First-principles data

With LAK on r2SCAN geometries, we obtain for a Ga atom (neighbours O at 1.83, 1.85 and 1.89 Å; nearest metal Ga at 3.10 Å; 2.04 Å from the defect) with the most spin in its sphere at an O vacancy (charge +1; the missing O was bonded to 1 In and 3 Ga; nearest metals Ga at 2.0 Å, Ga at 2.3 Å, Ga at 2.4 Å, In at 2.5 Å and Ga at 3.7 Å) in amorphous InGaZnO4 (remark: a learned potential made the glass; it may ionize in a larger cell; this form is never the stable one in HSE06) a s-projected atomic spin population (PAW sphere) of 0.125 electrons, a l = 1 projected spin population in the atom's PAW augmentation sphere of 0.101 electrons and a l = 2 spin population in the atom's PAW augmentation sphere of 0.002 electrons.
With HISS + transition-state theory with a kT/h prefactor, we obtain for V_O defect in the interface region of a-Al₂O₃ on a-InGaZn₄O₇ (2.1 Å into the amorphous Al2O3 from interface 2, total charge +2, reaction: H in the O vacancy + H on a nearby anion → the vacancy + H2) (remark: one path at one site in one model; not checked against measurements) a lg(kf/s⁻¹), ZPE-corrected, at 125 °C of -2.9 and a lg(kf/s⁻¹), ZPE-corrected, at 400 °C of 3.8.